NbWIr2 (Pmmm)
functional: SevenNet-0 (machine-learned potential)
Hill shear modulus: 35.50 GPa
Hill-averaged Young's modulus: 102.1 GPa
Poisson's ratio ν<sub>H</sub> in the Hill approximation: 0.437
longitudinal wave velocity of the polycrystalline aggregate: 4.266 km/s
transverse wave speed c<sub>T</sub> in a polycrystalline solid: 1.423 km/s
Θ<sub>D</sub> (elastic): 192.7 K

SnGe<sub>3</sub>Si<sub>2</sub>N<sub>8</sub> (R-3m)
functional: GLLB-SC
direction-averaged hole mass m<sub>h</sub> (harmonic mean): 0.852 mₑ